PdAg (space group I41/amd) by DFT-r2SCAN => absorption of a small sphere in water (400 to 700 nm) 20 μm²/μm³, absorption of a small sphere in water (700 to 1350 nm) 5.1 μm²/μm³
Co2PtAl3 (space group P4/mmm) by DFT-r2SCAN => states at Fermi level with spin-orbit coupling 0.26 per eV per atom, cohesive energy with spin-orbit coupling 4.88 eV/atom
AgSe4 (space group P21/c) by r2SCAN+rVV10 => electrons per atom (filled shells, Ag 4d) 9.7, band centre from the Fermi level (filled shells, Ag 4d) -4.33 eV, electrons per atom (filled shells, Se 4p) 4.2, band centre from the Fermi level (filled shells, Se 4p) -3.35 eV
Zr2Co3Ga4 (space group Fmmm) by DFT-r2SCAN => quadrupole coupling size (Ga) 24.8 MHz, highest NQR line (Ga) 13.1 MHz
Ce3BeCrS7 (space group P63) by DFT-r2SCAN => mean Bader basin volume (Ce) 20.1 Å³, mean Bader basin volume (Be) 2.0 Å³, mean Bader basin volume (Cr) 9.5 Å³, mean Bader basin volume (S) 27.0 Å³
ZrCu9In2 (space group R-3m) by DFT-r2SCAN => electrons per atom (filled shells, In 5p) 2.6, band centre from the Fermi level (filled shells, In 5p) -3.76 eV
Rb2NaNpS4 (space group P2/m) by r2SCAN+rVV10 => largest spin moment within a sphere 2.37 μB
Sc2IrCu (space group P4/mmm), 193Ir Mössbauer spectrum by DFT-r2SCAN => isomer shift against Ir metal (Ir) 1.41 mm/s